- BiBaBO4 (C2/m, No. 12): M05-2X calculated energy gap 7.24 eV
- SnCdNa2S4 (I-4, No. 82): SCAN+rVV10 E_form -0.95 eV atom⁻¹
- Rh6TiW (P-6m2, No. 187): DFT (PBEsol) bulk modulus 291 GPa
- Hg2SnTeSSe (P21, No. 4): PET-MAD-S 1.6 (machine-learned potential) E_form -0.22 eV atom⁻¹
- IrMoV2 (Fm-3m, No. 225): PET-OMat-S (machine-learned potential) cell volume per atom 14.1 Å³ per atom
- ScHf2N (P63/mmc, No. 194), +1.2% uniaxial deformation along [11-20]: hybrid DFT (HSE06) calculated energy gap 0.00 eV
- GaTiSi (Cmcm, No. 63): hybrid DFT (HSE06) bulk modulus 131 GPa
- Cu5YSb (P4/mmm, No. 123): sX-LDA N(E) within ~0.2 eV of E_F 0.461 states/eV per atom
- NiAs-type CoS (P63/mmc, No. 194): DFT-LDA lowest zone-centre optic mode frequency (negative when imaginary) 93.97 cm⁻¹
- ZnHgTe2 (R3m, No. 160): r2SCAN+D3(BJ)-ATM E_form -0.34 eV atom⁻¹
- AgPtBa2N (P4/mmm, No. 123): WC E_form -0.65 eV atom⁻¹
- Zn2Hg2CdSe5 (R3m, No. 160), biaxially strained by +1.2% in the (0001) plane: Stillinger-Weber (force field) lowest zone-centre optic mode frequency (negative when imaginary) 29.60 cm⁻¹
- OsO2 (Pa-3, No. 205): DFT (PBEsol) N(E) within ~0.4 eV of E_F 0.524 states/eV per atom, Hill-averaged shear modulus G_H 163.3 GPa, E_VRH 423.5 GPa, elastic stiffness constant C11 520.5 GPa, elastic stiffness constant C12 259.5 GPa, elastic stiffness constant C44 189.8 GPa
- In2CuGa3O6 (C2/m): HSE12s cell volume per atom 12.0 Å³ per atom
- GaAlMgO4 (Imma, No. 74): DFT (r2SCAN) cell volume per atom 9.9 Å³ per atom
- CoNb2Si2 (Immm, No. 71): hybrid DFT (HSE06) bulk modulus 230 GPa
- HgAuBi2As2 (Pm): hybrid DFT (HSE06) (remark: doubtful: this method may have relaxed the cell to another structure than the given one) N(E) within ~0.2 eV of E_F 0.277 states/eV per atom
- Ga6Ru2Ca3Li (R3m, No. 160): hybrid DFT (HSE06) cell volume per atom 18.4 Å³ per atom
- ZrSi3C4 (P-4m2, No. 115): DFT (PBEsol) calculated energy gap 0.45 eV
- CuNb2Sb3 (P-4m2), +0.75% uniaxial strain along [001]: hybrid DFT (HSE06) calculated energy gap 0.00 eV
- Ga2CuAuTe4 (I-42m, No. 121): WC elastic stiffness constant C44 30.11 GPa, Hill-averaged Poisson ratio 0.333, polycrystalline longitudinal sound velocity 3.536 km s⁻¹, polycrystalline transverse sound velocity 1.768 km s⁻¹, θ_D^el 194.0 K
- ZnSc2Nb3 (P4/mmm, No. 123), with the lattice vectors of Zr3Sc2Zn: DFT (r2SCAN) N(E) within ~0.2 eV of E_F 1.023 states/eV per atom
- AgPdMg2 (Fm-3m, No. 225): DFT (r2SCAN) N(E) within ~0.2 eV of E_F 0.315 states/eV per atom, mean Fermi velocity ⟨v_F⟩ 11.38 10⁵ m/s, Hill-averaged shear modulus G_H 33.08 GPa, E_VRH 88.10 GPa, elastic stiffness constant C11 107.2 GPa, elastic stiffness constant C12 77.16 GPa
- ZrSrP2O8 (C2/m, No. 12): r2SCAN+D3(BJ) E_form -3.08 eV atom⁻¹
- VTi3C3N (R3m, No. 160): PET-OMat-S (machine-learned potential) lowest zone-centre optic mode frequency (negative when imaginary) 152.5 cm⁻¹
- InSc2YN4 (I-4m2, No. 119), biaxially strained by -2.4% in the (001) plane: hybrid DFT (HSE06) calculated energy gap 1.68 eV
- MgCd3Te4 (R3m): LMBJ calculated energy gap 1.95 eV
- PbBeS2 (C2/m, No. 12): DFT (PBEsol) (remark: doubtful: the gap is so narrow that the bands may be inverted) average electron effective mass 0.32 m_e
- KRb2CsS2 (P-4m2, No. 115), +1.2% uniaxial deformation along [100]: hybrid DFT (HSE06) calculated energy gap 2.85 eV
- B6As3PSb2 (P1, No. 1): optB86b-vdW hole conductivity effective mass (directional harmonic mean) 0.245 m_e
- MnGe (P213, No. 198), at 15 GPa: hybrid DFT (HSE06) (remark: doubtful; without LO-TO splitting) highest-frequency Γ mode without LO–TO splitting 305 cm⁻¹
- YNi2B2 (C2/c): hybrid DFT (HSE06) calculated energy gap 0.00 eV